Simulation summary

According to r2SCAN+rVV10 shifted to the HSE06 gap, CsSrInBr6 in P312, #149 has an optical absorption edge at 1 μm⁻¹ (direct transitions only) of 4.28 eV, a computed energy difference ΔE (absorption onset minus band gap) of 0.19 eV, an optical absorption edge at 10 μm⁻¹ (direct transitions only) of 4.48 eV, an α_dir(589 nm) of 0.00 per μm and an ideal solar cell efficiency η (thickness L = 0.5 μm, direct absorption) of 0.0 %. According to r2SCAN shifted to the HSE06 gap, Zn3As2O6 in Pbam, #55 has an optical absorption edge at 1 μm⁻¹ (direct transitions only) of 5.03 eV, a computed energy difference ΔE (absorption onset minus band gap) of 0.22 eV, an optical absorption edge at 10 μm⁻¹ (direct transitions only) of 5.18 eV, an α_dir(589 nm) of 0.00 per μm and an ideal solar cell efficiency η (thickness L = 0.5 μm, direct absorption) of 0.0 %. According to r2SCAN+rVV10 shifted to the HSE06 gap, CaPbI4 in C2/m has an optical absorption edge at 1 μm⁻¹ (direct transitions only) of 3.66 eV, a computed energy difference ΔE (absorption onset minus band gap) of 0.24 eV, an optical absorption edge at 10 μm⁻¹ (direct transitions only) of 4.03 eV, an α_dir(589 nm) of 0.00 per μm and an ideal solar cell efficiency η (thickness L = 0.5 μm, direct absorption) of 0.8 %. According to r2SCAN+U shifted to the HSE06 gap, Cs3Rb2VF9 in P-1, #2 has an optical absorption edge at 1 μm⁻¹ (direct transitions only) of 4.29 eV, a computed energy difference ΔE (absorption onset minus band gap) of 0.88 eV, an optical absorption edge at 10 μm⁻¹ (direct transitions only) of 6.66 eV, an α_dir(589 nm) of 0.00 per μm and an ideal solar cell efficiency η (thickness L = 0.5 μm, direct absorption) of 0.0 %. According to r2SCAN+rVV10 shifted to the HSE06 gap, AlPS4 in C2/m, #12 has an optical absorption edge at 1 μm⁻¹ (direct transitions only) of 3.50 eV, a computed energy difference ΔE (absorption onset minus band gap) of 0.51 eV, an optical absorption edge at 10 μm⁻¹ (direct transitions only) of 4.09 eV, an α_dir(589 nm) of 0.00 per μm and an ideal solar cell efficiency η (thickness L = 0.5 μm, direct absorption) of 1.3 %. At the r2SCAN shifted to the HSE06 gap level, Rb2NaRh3F12 in R-3m, #166 shows an optical absorption edge at 1 μm⁻¹ (direct transitions only) of 3.45 eV, a computed energy difference ΔE (absorption onset minus band gap) of 0.06 eV, an optical absorption edge at 10 μm⁻¹ (direct transitions only) of 4.21 eV, an α_dir(589 nm) of 0.00 per μm and an ideal solar cell efficiency η (thickness L = 0.5 μm, direct absorption) of 1.4 %. According to r2SCAN shifted to the HSE06 gap, CsBa2PuO5 in Immm, #71 has an optical absorption edge at 1 μm⁻¹ (direct transitions only) of 3.51 eV, a computed energy difference ΔE (absorption onset minus band gap) of 0.81 eV, an optical absorption edge at 10 μm⁻¹ (direct transitions only) of 5.19 eV, an α_dir(589 nm) of 0.00 per μm and an ideal solar cell efficiency η (thickness L = 0.5 μm, direct absorption) of 2.0 %. At the r2SCAN shifted to the HSE06 gap+SOC level, CaBi2F8 in C2/m shows an optical absorption edge at 1 μm⁻¹ (direct transitions only) of 5.30 eV, a computed energy difference ΔE (absorption onset minus band gap) of 0.07 eV, an optical absorption edge at 10 μm⁻¹ (direct transitions only) of 5.58 eV, an α_dir(589 nm) of 0.00 per μm and an ideal solar cell efficiency η (thickness L = 0.5 μm, direct absorption) of 0.0 %. According to r2SCAN+U shifted to the HSE06 gap, LiFeSe4O10 in Pnc2, #30 has an optical absorption edge at 1 μm⁻¹ (direct transitions only) of 3.11 eV, a computed energy difference ΔE (absorption onset minus band gap) of 0.18 eV, an optical absorption edge at 10 μm⁻¹ (direct transitions only) of 3.96 eV, an α_dir(589 nm) of 0.00 per μm and an ideal solar cell efficiency η (thickness L = 0.5 μm, direct absorption) of 3.6 %. At the r2SCAN+rVV10 shifted to the HSE06 gap level, C15H8F3NO2 in Cc, #9 shows an optical absorption edge at 1 μm⁻¹ (direct transitions only) of 3.91 eV, a computed energy difference ΔE (absorption onset minus band gap) of 0.04 eV, an optical absorption edge at 10 μm⁻¹ (direct transitions only) of 4.73 eV, an α_dir(589 nm) of 0.00 per μm and an ideal solar cell efficiency η (thickness L = 0.5 μm, direct absorption) of 0.1 %. According to r2SCAN shifted to the HSE06 gap+SOC, RbPb2Br5 in I4/mcm, #140 has an optical absorption edge at 1 μm⁻¹ (direct transitions only) of 3.39 eV, a computed energy difference ΔE (absorption onset minus band gap) of 0.18 eV, an optical absorption edge at 10 μm⁻¹ (direct transitions only) of 3.61 eV, an α_dir(589 nm) of 0.00 per μm and an ideal solar cell efficiency η (thickness L = 0.5 μm, direct absorption) of 1.7 %. According to r2SCAN shifted to the HSE06 gap+SOC, Bi4Ti3O12 in Aea2, #41 has an optical absorption edge at 1 μm⁻¹ (direct transitions only) of 3.97 eV, a computed energy difference ΔE (absorption onset minus band gap) of 0.32 eV, an optical absorption edge at 10 μm⁻¹ (direct transitions only) of 4.27 eV, an α_dir(589 nm) of 0.00 per μm and an ideal solar cell efficiency η (thickness L = 0.5 μm, direct absorption) of 0.1 %.